Computed values

r²SCAN predicts that an In atom (neighbours O at 2.12, 2.12, 2.17, 2.18 and 2.44 Å; H at 1.93 Å; nearest metal Ga at 3.06 Å; 1.93 Å from the defect) at interstitial H (charge -1; as H on metal; nearest metals In at 1.9 Å, In at 1.9 Å, Ga at 2.3 Å, In at 3.2 Å and Ga at 3.3 Å) in a-In-Ga-O (cation ratio In:Ga = 2:1) (remark: such values missed their lab check, which had only other elements; a learned potential made the glass; usually not the lowest form at this charge) has a C_Q(¹¹⁵In) of 207 MHz and an EFG asymmetry parameter η of 0.73.

LAK on r²SCAN geometries predicts that an In atom (bonded to 5 O; to 6 O without the defect; 3.47 Å from the defect) at an O vacancy (charge +2; the missing O was bonded to 4 In; nearest metals In at 2.3 Å, In at 2.7 Å, In at 2.7 Å, In at 2.9 Å and In at 3.5 Å) in a-In-Zn-O (cation ratio In:Zn = 5:1) (remark: such values missed their lab check, which had only other elements; a learned potential made the glass; includes a lasting rearrangement of the glass; the sign means little, as η is near 1) has a C_Q(¹¹⁵In) of 258 MHz.